Simulation summary

Calculations on CsRb3Pd2Te4 (C2, no. 5) with HSE (remark: doubtful: it includes the strain energy of another functional's geometry) yield an energy of mixing ΔE_mix (reference states: Cs2PdTe2 and Rb2PdTe2, both in space group Immm) of 2.731 meV/atom.